DFT results

Within PBEsol, nitrogen at a coherent Σ3 (111)[1-10] twin boundary in face-centered cubic iridium (solute coverage 1.3 atoms/nm²) (remark: the same calculation in r2SCAN missed its lab check) is found to have a segregation energy at the most favorable segregation site, referenced to the lowest-energy bulk Ir site (negative means segregation is favorable) of -0.08 eV.